According to DFT-PBE, Co$_{4}$AlSiO$_{8}$ (F$\bar{4}$3m) has a formation energy of -1.52 eV/atom.
At the PET-OMat-S+D3(BJ) (machine-learned potential) level, WMoS$_{2}$Se$_{2}$ (Pm) shows a formation energy of -0.80 eV/atom.
According to PBE+D3(BJ), InAl$_{2}$N$_{3}$ (Cmc2$_{1}$) (remark: doubtful: it includes the strain energy of another functional's geometry) has a formation energy of -1.07 eV/atom.
At the DFT (LDA) level, Bi$_{5}$Sb$_{3}$Te$_{3}$Se$_{3}$ (Cm) shows a formation energy of -0.15 eV/atom.
At the DFT-PBEsol level, PdNiGe$_{2}$ (P2$_{1}$/m) shows a formation energy of -0.42 eV/atom.
According to MACE-MPA-0 (machine-learned potential), Cu$_{3}$AgO$_{2}$ (R$\bar{3}$m) has a formation energy of -0.44 eV/atom.
At the RPBE level, NaLiAg8Cl10 (P-1) (remark: doubtful: it includes the strain energy of another functional's geometry) shows a formation energy of -0.67 eV/atom.
At the vdW-DF level, an ultrathin sheet of alpha-germanium monosulfide (1 layer) (remark: doubtful: it includes the strain energy of another functional's geometry) shows a formation energy of -0.31 eV/atom.
At the PET-MAD-S 1.6 (machine-learned potential) level, CaGaN (P4/nmm) shows a formation energy of -0.86 eV/atom.
At the rev-vdW-DF2 level, GeSb$_{2}$SeTe$_{3}$ (R3m) shows a formation energy of -0.14 eV/atom.
According to DFT-PBEsol, Al$_{2}$AsPO$_{8}$ (I$\bar{4}$) has a formation energy of -2.29 eV/atom.
According to DFT-PBEsol, antifluorite lithium telluride has a formation energy of -1.03 eV/atom. When it is measured, the formation enthalpy is -355.64 kJ/mol, or -1.2287 eV/atom (298.15 K).